{"formula": "Ag(10-11)", "sg": "R-3m", "case": "9.8 Å thin film", "observed": "Ag (Fm-3m): mean surface energy 1.14 J/m² (crystal-vapour)", "xc": "PET-MAD-S 1.6 (machine-learned potential)", "surface energy [J/m2]": 0.96}
{"formula": "Al3PAsSb", "sg": "Cm", "case": "(010) surface, 4.1 Å film", "xc": "LDA", "remark": "doubtful: it includes the strain energy of another functional's geometry", "surface energy [J/m2]": 0.71}
{"formula": "CoNiGeSi", "sg": "P21", "case": "(100) surface, 9.2 Å film", "xc": "GGA-PBEsol", "remark": "doubtful: it includes the strain energy of another functional's geometry", "surface energy [J/m2]": 1.51}
{"formula": "TlAlPAs(11-20)", "sg": "P3m1", "case": "10.3 Å thin film", "xc": "PET-OMAD-S (machine-learned potential)", "surface energy [J/m2]": 0.44}